Relaxed structures from a DFT study of Ru substituting for Sc at the Σ11 (113)[1-10] symmetric tilt grain boundary in L12 Al3Sc

They can include metastable forms and reference structures, such as a clean host or a free molecule. Learned potentials proposed many of the starting structures, and made any amorphous part.

A periodic cell (Al132RuSc43), relaxed in r2SCAN with the first 24 atoms held:
176
Lattice="11.5587 0 0 -2.8897 9.5839 0 0 0 27.6791" pbc="T T T"
Al 4.335 4.705 0
Al 10.114 4.705 0
Sc 1.445 4.833 0
Sc 7.224 4.833 0
Al 0.033 9.565 0
Al 2.856 9.565 0
Al 5.812 9.565 0
Al 8.636 9.565 0
Al -0.01 2.573 1.354
Al 2.9 2.573 1.354
Al 5.769 2.573 1.354
Al 8.679 2.573 1.354
Al 1.445 7.404 1.386
Al 7.224 7.404 1.386
Sc -1.445 7.397 1.471
Sc 4.335 7.397 1.471
Sc -1.445 7.397 26.208
Sc 4.335 7.397 26.208
Al -0.01 2.573 26.325
Al 2.9 2.573 26.325
Al 5.769 2.573 26.325
Al 8.679 2.573 26.325
Al 1.445 7.404 26.293
Al 7.224 7.404 26.293
Sc 4.334 0.406 2.622
Sc 10.113 0.408 2.622
Al 1.444 0.461 2.563
Al 7.224 0.461 2.564
Al 0.007 5.186 2.56
Al 2.882 5.187 2.56
Al 5.788 5.186 2.559
Al 8.661 5.186 2.56
Sc 1.444 3.04 3.844
Al 4.335 3.04 3.816
Sc 7.226 3.039 3.845
Al 10.114 3.039 3.82
Al 0.002 7.833 3.86
Al 2.888 7.833 3.86
Al 5.782 7.833 3.858
Al 8.665 7.834 3.859
Al 0 0.863 5.08
Al 2.884 0.861 5.079
Al 5.784 0.861 5.079
Al 8.667 0.862 5.082
Sc -1.445 5.646 5.055
Sc 4.334 5.648 5.053
Al 1.444 5.65 5.066
Al 7.225 5.652 5.063
Al -0.003 3.473 6.325
Al 2.891 3.474 6.316
Al 5.776 3.474 6.316
Al 8.673 3.473 6.327
Al -1.446 8.256 6.326
Sc 1.446 8.257 6.321
Al 4.336 8.257 6.324
Sc 7.223 8.259 6.318
Sc 1.445 1.287 7.546
Al 4.333 1.291 7.538
Sc 7.223 1.287 7.55
Al 10.114 1.294 7.557
Al -0.001 6.072 7.56
Al 2.893 6.066 7.555
Al 5.774 6.068 7.555
Al 8.671 6.075 7.559
Al 1.451 3.889 8.815
Sc 4.333 3.902 8.809
Al 7.217 3.889 8.819
Al -0.002 8.685 8.781
Al 2.89 8.683 8.783
Al 5.788 8.684 8.783
Al 8.664 8.684 8.782
Sc 10.113 3.904 8.851
Al 0.029 1.733 10.02
Al 2.883 1.708 9.984
Al 5.781 1.709 9.984
Al 8.641 1.733 10.023
Al -1.446 6.513 10.048
Sc 1.461 6.51 10.029
Sc 7.205 6.499 10.029
Al 4.333 6.476 10.08
Sc -1.46 9.144 11.22
Sc 4.351 9.138 11.22
Al 0.061 4.348 11.311
Al 8.611 4.353 11.318
Al 1.447 9.138 11.29
Al 7.222 9.121 11.281
Al 2.956 4.274 11.388
Al 5.706 4.278 11.395
Ru 4.332 1.997 12.003
Sc 10.114 2.182 12.391
Al 0.012 7.015 12.487
Al 2.894 7.015 12.495
Al 5.761 6.998 12.495
Al 8.669 7 12.487
Al 1.656 2.161 12.552
Al 7.011 2.168 12.556
Al 5.785 0.003 13.767
Al 0.055 0.054 13.828
Al 8.609 0.064 13.83
Al -1.444 4.879 13.834
Al -0.005 9.578 13.768
Sc 1.421 4.802 13.86
Sc 7.247 4.815 13.867
Al 4.331 4.984 13.851
Sc 4.334 2.257 15.042
Al 1.413 2.237 15.25
Al 7.254 2.238 15.246
Al -0.025 7.023 15.193
Al 8.692 7.048 15.19
Al 2.897 7.053 15.189
Al 5.765 7.078 15.187
Sc 10.114 2.208 15.324
Al 1.441 9.195 16.304
Al 0.002 4.426 16.395
Al 2.896 4.42 16.354
Al 5.768 4.419 16.352
Al 8.669 4.427 16.395
Al 7.224 9.15 16.409
Sc -1.44 9.207 16.436
Sc 4.326 9.221 16.443
Al 2.913 1.785 17.62
Al 5.753 1.79 17.62
Sc 1.448 6.583 17.645
Al 4.331 6.572 17.63
Al 0.007 1.769 17.689
Al 8.661 1.772 17.689
Al -1.443 6.576 17.651
Sc 7.219 6.561 17.657
Al 1.448 3.949 18.864
Al 7.219 3.945 18.871
Sc 10.113 3.949 18.871
Sc 4.334 3.964 18.86
Al 0.002 8.749 18.879
Al 5.78 8.739 18.896
Al 8.667 8.737 18.895
Al 2.883 8.752 18.879
Sc 1.453 1.336 20.122
Al 4.334 1.344 20.117
Sc 7.216 1.335 20.122
Al 10.113 1.335 20.148
Al -0.001 6.122 20.127
Al 2.888 6.122 20.122
Al 5.777 6.12 20.128
Al 8.67 6.12 20.132
Al 0.001 3.513 21.362
Al 2.891 3.513 21.357
Al 5.777 3.511 21.36
Al 8.668 3.51 21.365
Al -1.444 8.293 21.35
Sc 1.444 8.304 21.351
Al 4.332 8.296 21.352
Sc 7.223 8.295 21.366
Al 0.004 0.889 22.599
Al 2.888 0.891 22.597
Al 5.782 0.89 22.598
Al 8.664 0.889 22.6
Sc -1.445 5.675 22.63
Al 1.445 5.684 22.616
Sc 4.333 5.676 22.624
Al 7.224 5.68 22.623
Sc 1.445 3.059 23.835
Sc 7.223 3.057 23.838
Al 0.003 7.856 23.817
Al 2.887 7.854 23.817
Al 5.781 7.854 23.82
Al 8.668 7.855 23.821
Al 4.334 3.059 23.861
Al 10.114 3.058 23.863
Sc 4.335 0.418 25.057
Sc 10.114 0.417 25.059
Al 1.446 0.471 25.116
Al 7.224 0.47 25.114
Al 0.008 5.195 25.119
Al 2.881 5.197 25.119
Al 5.787 5.194 25.119
Al 8.66 5.195 25.121

A periodic cell (Al132RuSc43), relaxed in r2SCAN with the first 24 atoms held:
176
Lattice="11.5587 0 0 -2.8897 9.5839 0 0 0 27.6791" pbc="T T T"
Al 4.335 4.705 0
Al 10.114 4.705 0
Sc 1.445 4.833 0
Sc 7.224 4.833 0
Al 0.033 9.565 0
Al 2.856 9.565 0
Al 5.812 9.565 0
Al 8.636 9.565 0
Al -0.01 2.573 1.354
Al 2.9 2.573 1.354
Al 5.769 2.573 1.354
Al 8.679 2.573 1.354
Al 1.445 7.404 1.386
Al 7.224 7.404 1.386
Sc -1.445 7.397 1.471
Sc 4.335 7.397 1.471
Sc -1.445 7.397 26.208
Sc 4.335 7.397 26.208
Al -0.01 2.573 26.325
Al 2.9 2.573 26.325
Al 5.769 2.573 26.325
Al 8.679 2.573 26.325
Al 1.445 7.404 26.293
Al 7.224 7.404 26.293
Sc 4.335 0.412 2.622
Sc 10.113 0.41 2.622
Al 1.445 0.462 2.567
Al 7.225 0.461 2.56
Al 0.009 5.189 2.558
Al 2.882 5.191 2.563
Al 5.789 5.19 2.565
Al 8.662 5.189 2.56
Sc 1.445 3.044 3.836
Al 4.333 3.048 3.82
Sc 7.227 3.038 3.845
Al 10.118 3.047 3.815
Al 0.002 7.841 3.854
Al 2.886 7.839 3.857
Al 5.785 7.838 3.856
Al 8.67 7.841 3.855
Al 0.007 0.87 5.077
Al 2.884 0.87 5.079
Al 5.779 0.869 5.077
Al 8.672 0.868 5.076
Sc -1.442 5.659 5.052
Al 1.449 5.661 5.06
Sc 4.336 5.663 5.069
Al 7.224 5.664 5.055
Al 0.004 3.49 6.318
Al 2.89 3.487 6.313
Al 5.774 3.489 6.314
Al 8.677 3.492 6.318
Al -1.441 8.275 6.317
Sc 1.451 8.276 6.308
Al 4.336 8.271 6.343
Sc 7.223 8.278 6.308
Sc 7.226 1.319 7.505
Al 0.003 6.1 7.537
Al 8.675 6.101 7.539
Sc 1.447 1.295 7.568
Al 4.35 1.295 7.555
Al 10.101 1.301 7.561
Al 2.897 6.102 7.552
Al 5.772 6.103 7.552
Al 1.45 3.921 8.794
Sc 4.343 3.916 8.805
Al 7.223 3.897 8.809
Sc 10.109 3.933 8.822
Al 0.034 8.72 8.784
Al 2.938 8.718 8.848
Al 5.737 8.715 8.847
Al 8.641 8.716 8.786
Al -0.025 1.733 10.001
Al 2.919 1.732 10
Al 5.841 1.681 10.025
Al 8.61 1.677 10.026
Sc 1.424 6.524 9.989
Sc 7.251 6.511 9.989
Al -1.443 6.56 10.042
Al 4.339 6.611 10.048
Sc -1.444 9.187 11.219
Al 0.012 4.412 11.294
Al 2.904 4.437 11.278
Al 5.781 4.423 11.284
Al 8.651 4.401 11.3
Al 1.564 9.142 11.265
Al 7.103 9.135 11.263
Ru 4.321 9.442 11.55
Sc 4.329 2.241 12.368
Sc 10.125 2.227 12.381
Al 2.952 7.115 12.413
Al 5.719 7.116 12.408
Al 1.451 2.186 12.452
Al 7.221 2.204 12.472
Al 0.051 7.066 12.478
Al 8.619 7.066 12.478
Al 0.02 0.027 13.818
Al 2.873 0.03 13.818
Al 5.829 0.046 13.824
Al 8.61 0.04 13.821
Sc 1.45 4.776 13.827
Sc 7.223 4.782 13.83
Al -1.441 4.894 13.845
Al 4.334 4.948 13.794
Al 2.889 7.052 15.145
Al 5.777 7.056 15.143
Al 1.442 2.202 15.216
Al 7.217 2.202 15.225
Al -0.023 7.025 15.174
Al 8.691 7.029 15.173
Sc 4.328 2.201 15.293
Sc 10.111 2.195 15.298
Al 0.007 4.412 16.374
Al 2.882 4.419 16.367
Al 5.78 4.416 16.361
Al 8.662 4.41 16.372
Al 1.44 9.142 16.395
Al 7.225 9.139 16.397
Sc -1.446 9.195 16.445
Sc 4.332 9.185 16.445
Al -1.446 6.553 17.64
Al 4.333 6.555 17.62
Sc 7.22 6.553 17.646
Al 0.001 1.756 17.68
Al 2.885 1.758 17.68
Al 5.777 1.755 17.676
Al 8.664 1.752 17.678
Sc 1.446 6.556 17.651
Al 1.443 3.936 18.875
Sc 4.334 3.944 18.854
Al 7.223 3.933 18.872
Sc 10.111 3.937 18.864
Al 0.001 8.723 18.896
Al 2.886 8.721 18.897
Al 5.779 8.719 18.897
Al 8.664 8.721 18.896
Sc 1.444 1.317 20.135
Al 4.333 1.326 20.141
Sc 7.223 1.317 20.132
Al 10.113 1.322 20.145
Al -0.003 6.106 20.13
Al 2.889 6.106 20.13
Al 5.777 6.104 20.128
Al 8.669 6.105 20.129
Al -0.002 3.501 21.364
Al 2.89 3.502 21.363
Al 5.776 3.501 21.361
Al 8.669 3.499 21.362
Al -1.446 8.279 21.357
Sc 1.443 8.288 21.365
Al 4.333 8.28 21.357
Sc 7.223 8.285 21.365
Al 0.002 0.88 22.604
Al 2.887 0.881 22.604
Al 5.782 0.88 22.603
Al 8.666 0.88 22.603
Sc -1.446 5.666 22.628
Al 1.445 5.672 22.62
Sc 4.334 5.666 22.629
Al 7.223 5.671 22.62
Sc 1.444 3.052 23.838
Sc 7.223 3.052 23.837
Al 0.002 7.847 23.822
Al 2.887 7.847 23.822
Al 5.781 7.847 23.822
Al 8.666 7.846 23.822
Al 4.333 3.054 23.863
Al 10.113 3.052 23.863
Sc 4.335 0.414 25.06
Sc 10.113 0.413 25.059
Al 1.445 0.467 25.119
Al 7.224 0.468 25.117
Al 0.008 5.192 25.12
Al 2.881 5.192 25.121
Al 5.786 5.19 25.121
Al 8.66 5.193 25.12

A periodic cell (Al132RuSc43), relaxed in r2SCAN with the first 24 atoms held:
176
Lattice="11.5587 0 0 -2.8897 9.5839 0 0 0 27.6791" pbc="T T T"
Al 4.335 4.705 0
Al 10.114 4.705 0
Sc 1.445 4.833 0
Sc 7.224 4.833 0
Al 0.033 9.565 0
Al 2.856 9.565 0
Al 5.812 9.565 0
Al 8.636 9.565 0
Al -0.01 2.573 1.354
Al 2.9 2.573 1.354
Al 5.769 2.573 1.354
Al 8.679 2.573 1.354
Al 1.445 7.404 1.386
Al 7.224 7.404 1.386
Sc -1.445 7.397 1.471
Sc 4.335 7.397 1.471
Sc -1.445 7.397 26.208
Sc 4.335 7.397 26.208
Al -0.01 2.573 26.325
Al 2.9 2.573 26.325
Al 5.769 2.573 26.325
Al 8.679 2.573 26.325
Al 1.445 7.404 26.293
Al 7.224 7.404 26.293
Sc 4.334 0.413 2.609
Sc 10.114 0.408 2.626
Al 1.447 0.466 2.559
Al 7.222 0.467 2.567
Al 0.011 5.19 2.551
Al 2.88 5.19 2.553
Al 5.789 5.19 2.554
Al 8.662 5.19 2.552
Sc 1.446 3.049 3.841
Al 4.337 3.049 3.815
Al 10.113 3.051 3.809
Sc 7.226 3.058 3.859
Al 0.008 7.844 3.855
Al 2.884 7.846 3.857
Al 5.775 7.84 3.855
Al 8.673 7.839 3.854
Sc -1.444 5.663 5.032
Sc 4.337 5.661 5.033
Al 0.007 0.877 5.075
Al 2.893 0.875 5.072
Al 5.779 0.876 5.072
Al 8.659 0.877 5.077
Al 1.447 5.67 5.053
Al 7.225 5.673 5.068
Al -0.002 3.5 6.304
Al 2.898 3.502 6.303
Al 5.783 3.515 6.323
Al 8.664 3.514 6.323
Al -1.456 8.263 6.334
Sc 1.446 8.272 6.335
Al 4.348 8.261 6.332
Sc 7.224 8.292 6.274
Sc 1.444 1.315 7.535
Al 4.339 1.316 7.526
Sc 7.227 1.315 7.53
Al 10.11 1.289 7.543
Al -0.029 6.095 7.545
Al 2.92 6.1 7.545
Al 5.83 6.113 7.603
Al 8.623 6.109 7.601
Al 1.445 3.932 8.792
Sc 4.311 3.91 8.788
Sc 10.139 3.886 8.786
Al 7.228 4.024 8.826
Al 5.838 8.624 8.81
Al 8.611 8.62 8.81
Al -0.025 8.699 8.779
Al 2.918 8.7 8.777
Al -0.006 1.71 9.986
Al 2.888 1.741 9.985
Al 8.662 1.741 9.979
Al 5.797 1.77 9.977
Al -1.551 6.532 10.023
Sc 1.445 6.547 9.997
Al 4.439 6.541 10.023
Ru 7.217 6.483 10.505
Sc -1.422 9.198 11.23
Sc 4.311 9.214 11.223
Al -0.022 4.422 11.271
Al 2.908 4.427 11.272
Al 5.81 4.445 11.264
Al 8.639 4.442 11.258
Al 1.445 9.124 11.283
Al 7.222 9.055 11.255
Al 1.446 2.19 12.448
Sc 4.346 2.21 12.356
Al 7.227 2.209 12.434
Sc 10.105 2.193 12.351
Al -0.03 7.011 12.463
Al 2.918 7.016 12.462
Al 5.751 7.031 12.501
Al 8.693 7.028 12.497
Al 0.033 0.021 13.817
Al 2.86 0.039 13.832
Al 5.806 0.037 13.83
Al 8.632 0.018 13.814
Sc 1.444 4.77 13.81
Al -1.451 4.882 13.822
Al 4.338 4.892 13.823
Sc 7.222 4.751 13.852
Al 1.442 2.196 15.219
Al 7.215 2.184 15.214
Al -0.012 7.017 15.176
Al 2.894 7.018 15.175
Al 5.777 7.01 15.194
Al 8.67 7.007 15.194
Sc 4.329 2.199 15.304
Sc 10.107 2.187 15.291
Al 0.005 4.4 16.379
Al 2.876 4.404 16.384
Al 5.784 4.396 16.391
Al 8.662 4.396 16.388
Al 1.441 9.124 16.383
Al 7.222 9.12 16.391
Sc -1.447 9.177 16.44
Sc 4.331 9.177 16.44
Al -1.445 6.539 17.641
Al 4.33 6.541 17.642
Al -0.001 1.744 17.679
Al 2.883 1.746 17.685
Al 5.778 1.745 17.684
Al 8.665 1.743 17.681
Sc 1.442 6.542 17.664
Sc 7.222 6.538 17.671
Al 1.442 3.923 18.88
Sc 4.333 3.93 18.874
Al 7.222 3.922 18.887
Sc 10.111 3.927 18.872
Al 0 8.714 18.898
Al 2.884 8.715 18.898
Al 5.78 8.713 18.9
Al 8.664 8.714 18.9
Sc 1.443 1.308 20.138
Al 4.332 1.316 20.146
Sc 7.223 1.308 20.138
Al 10.113 1.314 20.145
Al -0.002 6.095 20.137
Al 2.887 6.095 20.138
Al 5.775 6.095 20.141
Al 8.669 6.094 20.14
Al -0.002 3.493 21.367
Al 2.889 3.493 21.37
Al 5.777 3.494 21.371
Al 8.669 3.493 21.37
Al -1.446 8.272 21.36
Sc 1.443 8.28 21.368
Al 4.332 8.273 21.361
Sc 7.222 8.28 21.369
Al 0.002 0.874 22.606
Al 2.886 0.875 22.606
Al 5.781 0.875 22.607
Al 8.665 0.875 22.606
Sc -1.446 5.659 22.634
Al 1.444 5.666 22.624
Sc 4.333 5.661 22.636
Al 7.223 5.665 22.626
Sc 1.444 3.047 23.84
Sc 7.224 3.047 23.842
Al 0.002 7.843 23.824
Al 2.886 7.843 23.824
Al 5.781 7.844 23.824
Al 8.666 7.843 23.825
Al 4.333 3.05 23.867
Al 10.113 3.049 23.867
Sc 4.334 0.412 25.062
Sc 10.114 0.413 25.061
Al 1.445 0.466 25.119
Al 7.224 0.466 25.12
Al 0.009 5.19 25.122
Al 2.88 5.19 25.123
Al 5.786 5.188 25.125
Al 8.66 5.19 25.124

A periodic cell (Al132RuSc43), relaxed in r2SCAN with the first 24 atoms held:
176
Lattice="11.5587 0 0 -2.8897 9.5839 0 0 0 27.6791" pbc="T T T"
Al 4.335 4.705 0
Al 10.114 4.705 0
Sc 1.445 4.833 0
Sc 7.224 4.833 0
Al 0.033 9.565 0
Al 2.856 9.565 0
Al 5.812 9.565 0
Al 8.636 9.565 0
Al -0.01 2.573 1.354
Al 2.9 2.573 1.354
Al 5.769 2.573 1.354
Al 8.679 2.573 1.354
Al 1.445 7.404 1.386
Al 7.224 7.404 1.386
Sc -1.445 7.397 1.471
Sc 4.335 7.397 1.471
Sc -1.445 7.397 26.208
Sc 4.335 7.397 26.208
Al -0.01 2.573 26.325
Al 2.9 2.573 26.325
Al 5.769 2.573 26.325
Al 8.679 2.573 26.325
Al 1.445 7.404 26.293
Al 7.224 7.404 26.293
Sc 4.335 0.406 2.616
Sc 10.114 0.408 2.616
Al 1.446 0.46 2.557
Al 7.225 0.461 2.559
Al 0.009 5.185 2.555
Al 2.883 5.186 2.554
Al 5.789 5.185 2.554
Al 8.662 5.185 2.554
Sc 1.447 3.035 3.83
Al 4.337 3.039 3.811
Sc 7.226 3.038 3.837
Al 10.116 3.041 3.812
Al 0.005 7.832 3.854
Al 2.89 7.835 3.855
Al 5.783 7.835 3.854
Al 8.666 7.834 3.854
Sc -1.444 5.647 5.045
Al 1.448 5.65 5.046
Sc 4.339 5.645 5.043
Al 0.004 0.861 5.072
Al 2.89 0.861 5.072
Al 5.784 0.861 5.071
Al 8.666 0.861 5.071
Al 7.226 5.653 5.055
Al 0.002 3.471 6.302
Al 2.894 3.471 6.301
Al 5.784 3.474 6.304
Al 8.669 3.475 6.306
Al -1.446 8.256 6.321
Sc 1.449 8.258 6.313
Al 4.34 8.256 6.318
Sc 7.225 8.262 6.306
Sc 1.447 1.291 7.548
Al 4.336 1.294 7.525
Sc 7.228 1.289 7.545
Al 10.119 1.289 7.532
Al -0.004 6.07 7.531
Al 2.902 6.073 7.53
Al 5.787 6.077 7.545
Al 8.666 6.075 7.544
Al 1.448 3.901 8.788
Sc 4.342 3.903 8.78
Al 7.229 3.904 8.8
Sc 10.114 3.901 8.781
Al 0.001 8.695 8.777
Al 2.893 8.695 8.779
Al 5.79 8.687 8.784
Al 8.667 8.687 8.784
Al 0.001 1.715 9.992
Al 2.894 1.72 9.993
Al 5.786 1.724 9.996
Al 8.676 1.719 9.999
Al -1.423 6.497 10.046
Sc 1.447 6.531 9.95
Al 4.319 6.501 10.049
Sc 7.229 6.506 10.045
Sc -1.431 9.135 11.239
Sc 4.328 9.144 11.239
Al 0.06 4.376 11.32
Al 2.842 4.379 11.316
Al 5.766 4.37 11.296
Al 8.693 4.366 11.301
Al 1.443 9.067 11.318
Al 7.233 9.078 11.313
Sc 10.122 2.143 12.368
Al 1.456 2.238 12.418
Sc 4.347 2.151 12.365
Al 7.235 2.164 12.466
Al 0.063 6.901 12.512
Al 2.826 6.909 12.514
Al 8.745 6.948 12.519
Al 5.713 6.958 12.517
Al 0.064 0.037 13.839
Al 5.813 0.01 13.85
Al 2.831 0.058 13.84
Sc 7.223 4.741 13.842
Al -1.252 4.792 13.834
Al 4.144 4.809 13.83
Al 5.735 9.574 13.847
Ru 1.447 5.28 14.353
Al 1.427 2.331 15.129
Al 7.212 2.193 15.236
Al 5.751 7.004 15.193
Al 8.697 6.998 15.193
Al -0.022 7.085 15.225
Al 2.899 7.092 15.226
Sc 4.344 2.204 15.305
Sc 10.078 2.167 15.309
Al 0.013 4.441 16.355
Al 5.763 4.418 16.383
Al 8.681 4.414 16.38
Al 2.859 4.45 16.361
Al 7.227 9.121 16.384
Sc -1.45 9.216 16.441
Al 1.432 9.169 16.423
Sc 4.331 9.194 16.469
Al -1.449 6.563 17.649
Al 0.003 1.787 17.665
Al 2.869 1.79 17.665
Al 5.774 1.77 17.693
Al 8.665 1.766 17.695
Sc 7.222 6.55 17.667
Sc 1.439 6.581 17.706
Al 4.33 6.563 17.653
Al 7.221 3.943 18.889
Al 1.438 3.952 18.874
Sc 4.323 3.954 18.874
Sc 10.115 3.952 18.878
Al -0.008 8.742 18.912
Al 2.883 8.74 18.92
Al 5.781 8.73 18.907
Al 8.665 8.733 18.896
Sc 1.439 1.334 20.125
Sc 7.223 1.327 20.145
Al 10.113 1.335 20.149
Al -0.005 6.116 20.147
Al 2.884 6.116 20.15
Al 5.774 6.109 20.142
Al 8.669 6.109 20.14
Al 4.328 1.338 20.152
Al -0.007 3.507 21.37
Al 2.89 3.508 21.37
Al 5.776 3.509 21.373
Al 8.667 3.508 21.374
Al -1.449 8.292 21.361
Sc 1.441 8.297 21.376
Al 4.332 8.288 21.369
Sc 7.222 8.293 21.368
Al 0.001 0.888 22.604
Al 2.884 0.89 22.607
Al 5.779 0.888 22.612
Al 8.666 0.888 22.609
Sc -1.447 5.672 22.635
Al 1.442 5.678 22.63
Sc 4.332 5.67 22.637
Al 7.222 5.676 22.628
Sc 1.443 3.055 23.843
Sc 7.223 3.056 23.844
Al -0.001 7.853 23.826
Al 2.887 7.853 23.828
Al 5.779 7.853 23.825
Al 8.666 7.852 23.823
Al 4.333 3.057 23.868
Al 10.112 3.056 23.868
Sc 4.333 0.416 25.062
Sc 10.114 0.416 25.061
Al 1.444 0.47 25.119
Al 7.223 0.469 25.122
Al 0.007 5.192 25.124
Al 2.879 5.194 25.125
Al 5.786 5.192 25.124
Al 8.659 5.195 25.124

A slab (Al132RuSc43), relaxed in r2SCAN with the first 24 atoms held:
176
Lattice="11.5587 0 0 -2.8897 9.5839 0 0 0 39.16" pbc="T T F"
Sc -1.445 7.403 18.724
Sc 4.334 7.403 18.724
Al -0.007 2.579 18.839
Al 2.896 2.579 18.839
Al 5.773 2.579 18.839
Al 8.675 2.579 18.839
Al 1.444 7.412 18.81
Al 7.224 7.412 18.81
Al 4.334 4.71 20.189
Al 10.114 4.71 20.189
Sc 1.444 4.84 20.193
Sc 7.224 4.84 20.193
Al 0.034 9.574 20.193
Al 2.855 9.574 20.193
Al 5.814 9.574 20.193
Al 8.635 9.574 20.193
Al -0.008 2.581 21.546
Al 2.897 2.581 21.546
Al 5.772 2.581 21.546
Al 8.677 2.581 21.546
Al 1.444 7.412 21.581
Al 7.224 7.412 21.581
Sc -1.445 7.401 21.663
Sc 4.334 7.401 21.663
Sc 1.446 4.729 6.496
Sc 7.225 4.729 6.496
Al -1.443 4.984 6.55
Al 4.336 4.983 6.55
Al 0.082 9.556 6.59
Al 2.809 9.557 6.589
Al 5.862 9.556 6.59
Al 8.589 9.557 6.589
Al 1.446 2.104 7.559
Al 7.225 2.104 7.559
Al 0.027 6.992 7.623
Al 2.866 6.992 7.622
Al 5.806 6.992 7.623
Al 8.645 6.992 7.622
Sc 4.336 2.245 7.659
Sc 10.115 2.245 7.658
Al 0 4.364 8.936
Al 2.891 4.365 8.937
Al 5.779 4.364 8.936
Al 8.671 4.365 8.937
Sc -1.444 9.122 8.988
Sc 4.336 9.122 8.988
Al 1.446 9.154 8.992
Al 7.225 9.155 8.992
Al 2.878 1.759 10.149
Al 8.658 1.759 10.149
Al -1.444 6.513 10.123
Al 4.335 6.513 10.123
Al 0.013 1.759 10.15
Al 5.792 1.759 10.15
Sc 1.446 6.52 10.216
Sc 7.225 6.52 10.217
Al 1.446 3.928 11.433
Sc 4.335 3.928 11.42
Al 7.225 3.928 11.433
Sc 10.115 3.928 11.42
Al -0.004 8.705 11.429
Al 2.897 8.705 11.428
Al 5.775 8.705 11.429
Al 8.677 8.705 11.428
Sc 1.446 1.318 12.644
Al 4.335 1.313 12.64
Sc 7.225 1.319 12.644
Al 10.115 1.313 12.64
Al -0.005 6.099 12.666
Al 2.897 6.099 12.666
Al 5.774 6.099 12.666
Al 8.676 6.099 12.666
Al -0.003 3.492 13.894
Al 2.894 3.491 13.894
Al 5.776 3.491 13.894
Al 8.673 3.491 13.894
Al -1.444 8.284 13.896
Sc 1.445 8.287 13.885
Al 4.335 8.284 13.896
Sc 7.224 8.287 13.885
Al 0.002 0.883 15.119
Al 2.887 0.883 15.119
Al 5.781 0.883 15.119
Al 8.667 0.883 15.119
Al 1.445 5.669 15.141
Al 7.225 5.67 15.141
Sc -1.444 5.663 15.163
Sc 4.335 5.663 15.163
Al 0.002 7.851 16.343
Al 2.887 7.851 16.342
Al 5.782 7.851 16.343
Al 8.666 7.851 16.343
Sc 1.445 3.053 16.358
Al 4.335 3.052 16.385
Sc 7.225 3.053 16.358
Al 10.114 3.052 16.385
Sc 4.334 0.419 17.576
Sc 10.114 0.419 17.576
Al 1.445 0.471 17.634
Al 7.224 0.471 17.633
Al 0.01 5.196 17.641
Al 2.88 5.197 17.641
Al 5.789 5.196 17.64
Al 8.66 5.196 17.642
Al 0.009 5.198 22.749
Al 2.878 5.198 22.745
Al 5.789 5.197 22.745
Al 8.659 5.198 22.748
Sc 4.334 0.419 22.806
Sc 10.114 0.419 22.804
Al 1.444 0.469 22.75
Al 7.225 0.469 22.751
Sc 1.442 3.051 24.024
Al 4.335 3.057 24.003
Sc 7.227 3.051 24.022
Al 10.114 3.054 24.008
Al 0 7.85 24.05
Al 2.888 7.851 24.047
Al 5.781 7.853 24.048
Al 8.667 7.851 24.05
Sc -1.443 5.667 25.243
Al 1.444 5.671 25.234
Sc 4.332 5.67 25.233
Al 7.225 5.671 25.231
Al 0.001 0.876 25.263
Al 2.885 0.875 25.26
Al 5.786 0.875 25.257
Al 8.667 0.876 25.26
Al 0.001 3.495 26.501
Al 2.884 3.498 26.479
Al 5.784 3.495 26.476
Al 8.67 3.491 26.498
Al -1.444 8.274 26.527
Sc 1.444 8.279 26.505
Al 4.335 8.276 26.518
Sc 7.225 8.285 26.51
Sc 1.444 1.319 27.73
Al 4.334 1.314 27.683
Sc 7.228 1.311 27.731
Al 10.115 1.316 27.731
Al 0.011 6.088 27.748
Al 2.879 6.091 27.731
Al 5.786 6.088 27.719
Al 8.664 6.084 27.734
Sc 4.335 3.91 28.917
Al 1.435 3.916 29.032
Al 7.233 3.899 29.016
Sc 10.112 3.902 28.976
Al 0.008 8.718 29.001
Al 2.874 8.719 28.996
Al 5.799 8.718 28.995
Al 8.656 8.717 29.002
Al 2.883 1.732 30.125
Al 5.785 1.733 30.126
Al 0.018 1.756 30.224
Al 8.654 1.754 30.227
Al -1.441 6.538 30.187
Sc 1.453 6.529 30.229
Al 4.332 6.537 30.169
Sc 7.217 6.48 30.192
Al 2.955 4.387 31.531
Al 5.718 4.363 31.527
Sc -1.456 9.213 31.47
Sc 4.343 9.212 31.46
Al 8.64 4.341 31.58
Al 0.028 4.372 31.593
Al 7.223 9.064 31.566
Al 1.442 9.25 31.761
Ru 4.331 2.268 31.983
Al 1.627 2.288 32.593
Al 7.042 2.274 32.602
Al 5.688 6.948 32.567
Al 8.753 6.943 32.574
Al -0.099 6.998 32.589
Al 2.998 6.994 32.583
Sc 10.121 2.09 32.656
